First-principles data

CaFe2O4-type Cr2NaO4; HSE06; band gap by HSE06 0.21 eV
tetragonal CuNaSe (space group P4/nmm, No. 129); HSE06; theoretical least direct gap 1.19 eV; density 4.80 g/cm³